| Formula | Space group | Functional | Resistivity–mean free path product along the worst axis [×10⁻¹⁶ Ω m²] |
|---|---|---|---|
| PdFe2Se4 | C2/m, no. 12 | r2SCAN | 46.1 |
| Ir2Hf3Y | Pmc21, no. 26 | r2SCAN | 29.5 |